Calculated properties

When P2TeO4F6 in Fdd2 is calculated with DD-r²SCANH with spin-orbit coupling, the computed E_gap is 9.18 eV.
When Ba2AsI in R-3m is calculated with the RPA on the volume (on PBEsol's orbitals), the V_0 (RPA) is 41.21 Å³/atom.